Calculated properties

According to GGA-PBEsol, Nb$_3$TiP$_4$ (Pmm2) has a density of states within about 0.2 eV of the Fermi level of 0.545 states/eV per atom, a shear modulus (Hill average) of 97.38 GPa, a Young's modulus (Hill average) of 246.0 GPa, a Poisson's ratio (Hill average) of 0.263, a longitudinal speed of sound in a polycrystal of 6.915 km/s and a transverse speed of sound in a polycrystal of 3.920 km/s. At the LDA (VWN) level, WTa$_2$Ge$_2$ (P4/mbm) (-3% (001) biaxial strain) shows a density of states within about 0.2 eV of the Fermi level of 0.560 states/eV per atom. At the r²SCAN level, MoCr3Al2C2 (P3m1) (+0.5% biaxial strain in the (10-10) plane) shows a density of states within about 0.2 eV of the Fermi level of 0.687 states/eV per atom, an energy relative to the unstrained cell of 0.803 meV/atom and a mean in-plane stress, positive in tension of 2.179 GPa. At the TM level, SrHg$_4$As$_2$ (R$\bar{3}$m) (under uniaxial strain of -2.4% in the [11$\bar{2}$0] direction) shows a density of states within about 0.2 eV of the Fermi level of 0.324 states/eV per atom. At the r²SCAN level, Mo$_2$Ti$_5$ (I4/mmm) shows a density of states within about 0.2 eV of the Fermi level of 1.496 states/eV per atom. At the BEEF-vdW level, GaZn$_4$Cu$_5$ (P4/mmm) shows a density of states within about 0.2 eV of the Fermi level of 0.232 states/eV per atom. At the GGA-PBEsol level, MgTaAg6 (P4/mmm) (on the lattice of MgTaPd6) shows a density of states within about 0.2 eV of the Fermi level of 0.605 states/eV per atom. At the HSE level, Cu3Au-type SnNi$_3$ (under uniaxial strain of -2.4% in the [001] direction) (remark: doubtful: the average over energy may be far from the value at the Fermi level itself, and can even change the other way) shows a density of states within about 0.2 eV of the Fermi level of 0.336 states/eV per atom.